Computed values

Calculations on Hf2Ta2AlC3 [P6_3/mmc, No. 194] with AM05 yield a density of states within about 0.4 eV of the Fermi level of 0.255 states/eV per atom.
Calculations on a neutral S vacancy defect (VS) (site 6 of 6) in Zn7S6Te [R3m, No. 160] (42-atom supercell) with r2SCAN+D3(BJ) yield a calculated widest gap near the Fermi level of 0.426 eV and a calculated gap between filled and empty levels of 0.426 eV.
With HISS, we obtain for a (0001) thin film of Ru2Co5 (slab thickness ca. 14 Å, Miller indices {111} in the underlying cubic lattice, Cu substitution at the outermost Ru positions) a calculated band gap of 0.00 eV.
With r²SCAN, we obtain for Cu substituting for Ni in ScNi6Si6 [P-31m] (1 in 18) a lattice constant a of 4.907 Å, a lattice constant c of 7.549 Å, a mean distance from the doped site to its 10 nearest neighbours of 2.475 Å and a change in volume per atom of 0.525 %.
With r²SCAN, we obtain for ordered Ta0.8Nb0.2 [I4/m, No. 87] a density of states within about 0.4 eV of the Fermi level of 1.281 states/eV per atom.
With GGA-PBEsol, we obtain for Ce substituting for Ca in CaF2 [Fm-3m] (1 in 8) a lattice constant a of 5.490 Å, a mean distance from the doped site to its 8 nearest neighbours of 2.438 Å and a change in volume per atom of 3.618 %.
With GGA-PBEsol, we obtain for substitutional Sb (SbTi) in α-titanium (substituted fraction x = 1/36) a lattice constant a of 2.902 Å, a lattice constant c of 4.610 Å, a mean distance from the doped site to its 12 nearest neighbours of 2.891 Å and a change in volume per atom of 0.508 %.
Calculations on RbKS [Pnma, No. 62] with HSE06 yield a calculated widest gap near the Fermi level of 3.295 eV and a calculated gap between filled and empty levels of 3.295 eV.
Calculations on NiTa2S6 [C2/m, No. 12] with HSE06+D3(BJ) (remark: doubtful: it includes the strain energy of another functional's geometry) yield a formation energy of -1.09 eV per atom.
Calculations on the (10-10) surface of MgCu3Ga2 [P63/mmc] (7.2 Å film) with r2SCAN+rVV10 (remark: doubtful: it includes the strain energy of another functional's geometry) yield a surface energy of 1.57 J/m².
With r²SCAN, we obtain for the (101) surface plane of Ta2Ge [I4/mcm, No. 140] (d_slab = 10.0 Å) a mean distance to the nearest neighbour of 2.600 Å, a distance between the film's outermost nuclei of 8.721 Å and a shortest distance between two atoms of 2.544 Å.
With mTASK, we obtain for SrSbO3 [C2/m] (remark: doubtful) a hole mass (harmonic mean over directions) of 0.776 m_e.